Calculated properties

r²SCAN+rVV10 predicts that the F interstitial in cubic zinc telluride has a minimum F–Zn interatomic distance in charge state +1 of 2.01 Å.